Simulation summary

formula  symmetry  method  remark  E_f [eV per atom]
LaPt3  Pm-3m  PET-OMat-S (machine-learned potential)  -  -0.9
InGaSe2  R3m  r2SCAN+D3(BJ)-ATM  -  -0.6
SrCoZn2Al2  Pmma  DFT-PBE  -  -0.2
Mn2STe  Cm  DFT-r2SCAN  doubtful: it includes the strain energy of another functional's geometry  -0.7
Ga2AlAsSb2  P3m1  DFT (LDA)  -  -0.2
CoPdNi2Si8  Cm  DFT (LDA)  doubtful: it includes the strain energy of another functional's geometry  -0.5
HfSi3C2Ge2  Cmm2  PET-MAD-S 1.6 (machine-learned potential)  -  0.1
VW4  Fmmm  PET-OMAD-S (machine-learned potential)  -  0.0